Simulation summary

LDA predicts that substitutional sulfur on the selenium site (site 1 of 2) in α-gold monoselenide (1/12 substitution) (remark: doubtful: it includes the strain energy of another functional's geometry) has a substitutional energy of -0.40 eV.